First-principles data

## Li5Ag in C2/m
anisotropic Eliashberg theory in PBEsol results
superconducting critical temperature T$_{c}$ (anisotropic Migdal–Eliashberg): 0.2 K